Computed values

Within rev-vdW-DF2, the reaction Hf(cyclo[CCHCHCHCH])CpCl* → Hf(cyclo[CCHCHCHCH])(Cp)* + Cl* on Hf/N-terminated HfN(100) is found to have a dTS(Hf-Cl), breaking bond of 3.64 Å, an abs(ν_imag) at the TS, rigid slab of 59 1/cm, a total net Bader charge of the adsorbed species in the TS geometry of -1.04 e and a zero-point energy contribution to the forward activation barrier of 0.05 eV.